## La3Zn4Sn4 [Immm]
r2SCAN results
unscreened plasma energy of free electrons: 2.91 eV
least unscreened plasma energy over polarisations: 2.69 eV
lowest plasmon: 12.89 eV
sunlight absorbed by an opaque piece: 46 %
daylight through a 10 nm film: 22 %
width of hyperbolic range: 0.00 eV

## Pd4Cu3Al2 [P-3m1]
r2SCAN results
unscreened plasma energy of free electrons: 6.08 eV
least unscreened plasma energy over polarisations: 4.16 eV
lowest plasmon: 15.01 eV
plasmonic quality −ε1/ε2 at 633 nm: 0.95
sunlight absorbed by an opaque piece: 30 %
daylight through a 10 nm film: 36 %

## Sc2Ni4Zn3 [Cmce]
r2SCAN results
unscreened plasma energy of free electrons: 2.99 eV
least unscreened plasma energy over polarisations: 2.15 eV
lowest plasmon: 13.22 eV
plasmonic quality −ε1/ε2 at 633 nm: 0.38
sunlight absorbed by an opaque piece: 35 %
daylight through a 10 nm film: 24 %

## MgAlB4 [Immm]
r2SCAN results
unscreened plasma energy of free electrons: 6.98 eV
least unscreened plasma energy over polarisations: 6.72 eV
plasmonic quality −ε1/ε2 at 633 nm: 0.70
sunlight absorbed by an opaque piece: 34 %
daylight through a 10 nm film: 55 %
width of hyperbolic range: 0.00 eV

## Ag3Zn2Ga6 [R-3m]
r2SCAN results
unscreened plasma energy of free electrons: 7.76 eV
least unscreened plasma energy over polarisations: 5.82 eV
lowest plasmon: 12.23 eV
plasmonic quality −ε1/ε2 at 633 nm: 1.2
sunlight absorbed by an opaque piece: 15 %
daylight through a 10 nm film: 13 %

## La2Au3GaGe4 [P-4m2]
r2SCAN results
unscreened plasma energy of free electrons: 3.24 eV
least unscreened plasma energy over polarisations: 2.49 eV
lowest plasmon: 13.15 eV
plasmonic quality −ε1/ε2 at 633 nm: 0.07
sunlight absorbed by an opaque piece: 38 %
daylight through a 10 nm film: 20 %

## HfZrC [C2/m]
r2SCAN results
unscreened plasma energy of free electrons: 3.87 eV
least unscreened plasma energy over polarisations: 3.17 eV
lowest plasmon: 17.38 eV
plasmonic quality −ε1/ε2 at 633 nm: 0.15
sunlight absorbed by an opaque piece: 48 %
daylight through a 10 nm film: 37 %

## Sr4PdPt [P4/mmm]
r2SCAN results
unscreened plasma energy of free electrons: 1.73 eV
least unscreened plasma energy over polarisations: 1.65 eV
lowest plasmon: 4.37 eV
width of clear window above plasmon: 0.00 eV
plasmonic quality −ε1/ε2 at 633 nm: 0.83
sunlight absorbed by an opaque piece: 42 %

## Y6Ag5Sn [Immm]
r2SCAN results
unscreened plasma energy of free electrons: 3.01 eV
least unscreened plasma energy over polarisations: 2.57 eV
lowest plasmon: 11.53 eV
plasmonic quality −ε1/ε2 at 633 nm: 0.12
sunlight absorbed by an opaque piece: 46 %
daylight through a 10 nm film: 41 %

## Pt5AlSb [P4/mmm]
r2SCAN results
unscreened plasma energy of free electrons: 2.60 eV
lowest plasmon: 15.85 eV
plasmonic quality −ε1/ε2 at 633 nm: 0.12
sunlight absorbed by an opaque piece: 36 %
daylight through a 10 nm film: 12 %
width of hyperbolic range: 0.00 eV

## RhPdSi2 [Pmc2_1]
r2SCAN results
unscreened plasma energy of free electrons: 3.97 eV
least unscreened plasma energy over polarisations: 2.61 eV
lowest plasmon: 19.99 eV
sunlight absorbed by an opaque piece: 53 %
daylight through a 10 nm film: 27 %
width of hyperbolic range: 0.00 eV

## Y3SbTe2 [P-3m1]
r2SCAN+rVV10 results
unscreened plasma energy of free electrons: 4.88 eV
least unscreened plasma energy over polarisations: 4.77 eV
lowest plasmon: 1.57 eV
width of clear window above plasmon: 0.00 eV
sunlight absorbed by an opaque piece: 54 %
daylight through a 10 nm film: 60 %